NiSi in Pnma, Cl on Si's site near Si on Ni's site by r2SCAN (remark: another form has nearly the same energy) → Cl offset from the closest perfect-lattice Si site 0.35 Å